Simulation summary

crystal, space group, system, method, CBM depth below vacuum [eV]
GaAl2N3, Cc, "(010) surface, 4.7 Å film", HSE, 3.25
TaIrO₄, C2/m, "(100) face, d_slab = 11.9 Å", HISS+SOC, 4.31
SrInAlTe₄, -, "(100) surface slab, film thickness ~12 Å, plane indexed on the ordered lattice, S replacing the outermost Te atoms", GGA-PBEsol, 4.20
Pd₂S₃, Pmmn, "ultrathin sheet, N = 2 layers", HSE06+D3, 4.35